MnNi15Cu4 (P-1) | r²SCAN (remark: the magnetic order is undecided) | net magnetization: 0.70 μB/atom
Mn₂CoGa (010) (Imm2) | r²SCAN | surface energy per unit area: 1.81 J/m²
Y₇Te₈I₅ (P1) | r2SCAN+rVV10 | shear modulus: 17 GPa | Young's modulus: 42 GPa
CuBe3AlO5 (P63mc), (10-10) surface | r²SCAN | surface energy per unit area: 1.38 J/m²